Calculated properties

CdTe2 (space group Pbca)
functional: r2SCAN+rVV10
formation energy: -0.3 eV per atom

Ti3W2MoC6 (space group R-3m)
functional: r2SCAN
formation energy: -0.6 eV per atom

LaPSe3 (space group P2_1/m)
functional: r2SCANh
formation energy: -1.3 eV per atom

GaZn4SbTe4 (space group R3m)
functional: HSE06+D3
formation energy: -0.4 eV per atom

Ga3WMo3Se11 (space group P321)
functional: r2SCAN+rVV10
formation energy: -0.7 eV per atom

NiCo2As2O8 (space group C2/m)
functional: r2SCAN+U
formation energy: -1.4 eV per atom

GeSiB2As4O13 (space group P21)
functional: HSE06
formation energy: -1.8 eV per atom

Cd5MgCa2BaAsP5 (space group P3m1)
functional: r2SCAN
formation energy: -0.8 eV per atom